DFT results

wurtzite GaN, gallium antisite on the nitrogen site, charge -1, spin 1/2, about Cs symmetry, nucleus: Ga with 3 N at 1.94 to 1.99 Å and 1 Ga at 2.22 Å, 2.22 Å from the atom with the most spin, mean of 2 alike by HSE06 -> quadrupole coupling eQVzz/h of ⁶⁹Ga -19.8 MHz, field-gradient asymmetry η 0.69, net spin on the atom (in its Voronoi cell) 0.064 electrons, net s spin on the atom (in its PAW sphere) 0.011 electrons, net p spin on the atom (in its PAW sphere) 0.029 electrons, net d spin on the atom (in its PAW sphere) 0.007 electrons
InGaZnO₄ (P2/m, No. 10), manganese-on-gallium substitution, Ga and Zn ordered in rows, charge 0, spin 2, about Cs symmetry, nucleus: Ga with 5 O at 1.90 to 2.08 Å, 3.03 Å from the atom with the most spin by DD-PBE0 on HSE06 geometries -> quadrupole coupling eQVzz/h of ⁶⁹Ga 9.87 MHz, net spin on the atom (in its Voronoi cell) 0.004 electrons
β-Ga₂O₃, sodium-on-gallium substitution, charge -1, spin 1/2, on the Ga site with 6 O at a mean 2.00 Å, about C1 symmetry, nucleus: Ga with 6 O at 1.94 to 2.05 Å, 2.05 Å from the atom with the most spin by PBEsol on HSE06 geometries -> quadrupole coupling eQVzz/h of ⁶⁹Ga 12.1 MHz, net spin on the atom (in its Voronoi cell) -0.004 electrons